{"formula": "CeCdAsN", "sg": "P4/nmm", "xc": "r2SCAN meta-GGA", "mean Bader atomic volume of cerium [Å^3]": 18.6, "mean Bader atomic volume of cadmium [Å^3]": 19.0, "mean Bader atomic volume of arsenic [Å^3]": 27.5, "mean Bader atomic volume of nitrogen [Å^3]": 13.3}
{"formula": "Ba2(CN2)F2", "sg": "P-3m1", "xc": "HSE06 hybrid DFT", "calculated band gap Eg [eV]": 4.70}
{"formula": "hexagonal Hf2NZn", "sg": "P63/mmc, No. 194", "xc": "r2SCAN meta-GGA", "mean net atomic charge of Hf from Bader analysis [e]": 1.56, "mean net atomic charge of Zn from Bader analysis [e]": -1.10, "mean net atomic charge of N from Bader analysis [e]": -2.02}
{"formula": "tetragonal Al2CGe2Sc2", "sg": "I4/mmm, No. 139", "xc": "r2SCAN meta-GGA", "Sc 3d partial density of states at the Fermi level per eV per Sc atom": 0.14, "Al 3p partial density of states at the Fermi level per eV per Al atom": 0.019, "Ge 4s partial density of states at the Fermi level per eV per Ge atom": 0.003, "Ge 4p partial density of states at the Fermi level per eV per Ge atom": 0.12, "C 2p partial density of states at the Fermi level per eV per C atom": 0.048}
{"formula": "cubic EuH3Li", "sg": "Pm-3m, No. 221", "xc": "r2SCAN meta-GGA", "interband contribution to ε2 at 3 eV": 1.5, "interband contribution to ε2 at 5 eV": 5.5}
{"formula": "monoclinic Ba3Rh2Zn4", "sg": "C2/m, No. 12", "xc": "r2SCAN meta-GGA", "Ba 5d partial density of states at the Fermi level per eV per Ba atom": 0.54, "Rh 4d partial density of states at the Fermi level per eV per Rh atom": 0.36, "Zn 3d partial density of states at the Fermi level per eV per Zn atom": 0.007}
{"formula": "orthorhombic Al4Ca3Pd4", "sg": "Immm, No. 71", "xc": "r2SCAN meta-GGA", "spectral position of the reflectivity minimum [nm]": 410, "reflectance at the dip [%]": 42}
{"formula": "Mn3Ni", "sg": "P63/mmc", "xc": "r2SCAN meta-GGA", "modulus of rigidity [GPa]": 65.3, "modulus of elasticity [GPa]": 164, "Poisson's ratio ν": 0.26, "calculated density [g/cm3]": 7.16, "bulk modulus of elasticity [GPa]": 114, "universal elastic anisotropy (AU)": 0.30}
{"formula": "triclinic KS5SiTa", "sg": "P-1, No. 2", "xc": "r2SCAN meta-GGA", "elastic stiffness constant C45 [GPa]": 1.3, "elastic stiffness constant C46 [GPa]": -0.2, "elastic stiffness constant C56 [GPa]": -2.0}
{"formula": "monoclinic AmO6SbSr2", "sg": "P21/c, No. 14", "xc": "r2SCAN shifted to the HSE06 gap", "RI at 589 nm (close to the ab-plane normal)": 1.95, "refractive index at 589 nm in a direction 9° from the a axis": 1.96, "real part of the refractive index for E ∥ b at 589 nm": 1.98}
{"formula": "GdNiGe3", "sg": "Cmmm", "xc": "r2SCAN meta-GGA", "Gd 5d partial density of states at the Fermi level per eV per Gd atom": 0.36, "Gd 4f partial density of states at the Fermi level per eV per Gd atom": 0.033, "Ni 3d partial density of states at the Fermi level per eV per Ni atom": 0.27, "Ge 4s partial density of states at the Fermi level per eV per Ge atom": 0.020, "Ge 4p partial density of states at the Fermi level per eV per Ge atom": 0.14}
{"formula": "Pt2Cu3Au2", "sg": "C2/m", "xc": "r2SCAN meta-GGA", "cell volume per atom [Å³ per atom]": 14.4}
{"formula": "NiTi(PO4)2", "sg": "P21/m", "xc": "r2SCAN+U", "electron density-of-states effective mass [m0]": 14, "conduction-band effective DOS at 300 K [per cm³]": 1.3e+21, "spacing of the two lowest conduction bands in the spin channel of the CBM [eV]": 0.00, "mh* [m0]": 8.6, "effective hole mass for density of states calculations [m0]": 7.8, "effective valence band density of states (300 K) [per cm³]": 5.5e+20}
{"formula": "tetragonal La2Rh4Sb3Sc", "sg": "P-4m2, No. 115", "xc": "r2SCAN meta-GGA", "N(EF) with SOC [per eV per atom]": 0.64}
{"formula": "monoclinic As3CaSrZn2", "sg": "C2/m, No. 12", "xc": "r2SCAN meta-GGA", "conduction-band effective mass along b [m0]": 0.21, "electron effective mass at 2° from c* [m0]": 0.27, "me* at 2° from a [m0]": 1.3}
{"formula": "orthorhombic B4Mn3Mo3", "sg": "Amm2, No. 38", "xc": "r2SCAN meta-GGA", "mean net atomic charge of Mo from Bader analysis [e]": 0.71, "mean net atomic charge of Mn from Bader analysis [e]": 0.50, "mean net atomic charge of B from Bader analysis [e]": -0.91}
{"formula": "monoclinic Br6H2Mn", "sg": "C2/c, No. 15", "xc": "r2SCAN+SOC", "m_orb(Mn) for M ∥ [0.19 0 1] [μB]": 0.063, "m_orb(Mn) for M ∥ b [μB]": 0.046}
{"formula": "rhombohedral Ba2CuGa6Rh", "sg": "R-3m, No. 166", "xc": "r2SCAN meta-GGA", "absorptive part ε2 of the interband dielectric function averaged from 800 to 2500 nm": 38}
{"formula": "HfTiAs", "sg": "I4/mmm", "xc": "r2SCAN meta-GGA", "interband contribution to ε2 at 0.5 eV": 46, "interband contribution to ε2 at 0.75 eV": 30, "interband contribution to ε2 at 1 eV": 28, "interband contribution to ε2 at 1.25 eV": 29, "interband contribution to ε2 at 1.5 eV": 26, "interband contribution to ε2 at 2 eV": 18}
{"formula": "hexagonal AuSiTh", "sg": "P-6m2, No. 187", "xc": "r2SCAN meta-GGA", "modulus of rigidity [GPa]": 65.8, "modulus of elasticity [GPa]": 169, "Poisson's ratio ν": 0.28, "calculated density [g/cm3]": 11.4, "bulk modulus of elasticity [GPa]": 126, "universal elastic anisotropy (AU)": 0.13}
{"formula": "Er5Tl3", "sg": "I4/mcm", "xc": "r2SCAN meta-GGA", "cell volume per atom [Å³ per atom]": 27.8}
{"formula": "trigonal Br6KNaU", "sg": "P-31c, No. 163", "xc": "r2SCAN+U", "energy above hull (E_hull) [meV atom⁻¹]": 7, "calculated density [g/cm3]": 3.84}
{"formula": "BaSrTi2N4", "sg": "P4mm", "xc": "r2SCAN meta-GGA", "electric field gradient Vzz at Ba [×10²¹ V/m²]": 10.8, "quadrupole asymmetry parameter for barium": 0.00, "magnitude of the Ba quadrupole coupling constant [MHz]": 61.6, "highest nuclear quadrupole resonance frequency of barium [MHz]": 30.8, "electric field gradient Vzz at Sr [×10²¹ V/m²]": 6.53, "quadrupole asymmetry parameter for strontium": 0.00}
{"formula": "orthorhombic GaNSc3", "sg": "Cmcm, No. 63", "xc": "r2SCAN meta-GGA", "Sc 3d partial density of states at the Fermi level per eV per Sc atom": 0.61, "Ga 4s partial density of states at the Fermi level per eV per Ga atom": 0.009, "Ga 4p partial density of states at the Fermi level per eV per Ga atom": 0.12, "N 2p partial density of states at the Fermi level per eV per N atom": 0.022}
{"formula": "Ca2AuP", "sg": "Amm2", "xc": "r2SCAN meta-GGA", "bare plasma frequency ωpl [eV]": 0.67, "rms electron group velocity at EF [×10⁵ m/s]": 1.90, "ρ0 × λ [×10⁻¹⁶ Ω m²]": 237, "lowest Drude plasma frequency [eV]": 0.42, "maximum plasma energy ħω_p [eV]": 0.77, "figure of merit ρλ along the optimal transport axis [×10⁻¹⁶ Ω m²]": 193}
{"formula": "WRh2Ir", "sg": "Cmcm", "xc": "r2SCAN meta-GGA", "cell volume per atom [Å³ per atom]": 14.2}
{"formula": "monoclinic Cr2Ir3Rh3", "sg": "Pm, No. 6", "xc": "r2SCAN meta-GGA", "N(EF) with SOC [per eV per atom]": 0.91, "E_coh (SOC) [eV atom⁻¹]": 5.41}
{"formula": "CsCl-type PdZr", "xc": "r2SCAN meta-GGA", "optical reflectivity R at 450 nm [%]": 22, "optical reflectivity R at 550 nm [%]": 67, "optical reflectivity R at 633 nm [%]": 76, "optical reflectivity R at 650 nm [%]": 75}
{"formula": "NiIn6", "sg": "P4/mmm", "xc": "r2SCAN meta-GGA", "density of electronic states at εF [per eV per atom]": 0.48}
{"formula": "orthorhombic AgMnS4Zr", "sg": "Imma, No. 74", "xc": "r2SCAN meta-GGA", "Néel temperature TN [K]": 161, "T_ord (mean field) [K]": 209, "Curie–Weiss temperature [K]": 2.5, "total magnon bandwidth W_mag [meV]": 38, "maximum spin wave speed c_max [km/s]": 12, "spin-wave velocity along the slowest direction [km/s]": 8.3}
{"formula": "monoclinic Br3HY", "sg": "P2/c, No. 13", "xc": "r2SCAN+rVV10", "mean net atomic charge of Y from Bader analysis [e]": 2.09, "mean net atomic charge of H from Bader analysis [e]": -0.01, "mean net atomic charge of Br from Bader analysis [e]": -0.69}
{"formula": "Sc3FeRh4", "sg": "P4/mmm", "xc": "r2SCAN meta-GGA", "formation energy from the elements [eV atom⁻¹]": -0.83}